Simulation summary

DFT-HSE06 run on Tl₂BiGaO₄ (Pmn2₁) finished: theoretical bandgap = 2.19 eV
DFT-HSE06 run on K₃Pb₂NbS₆ (C2/m) finished: theoretical bandgap = 1.34 eV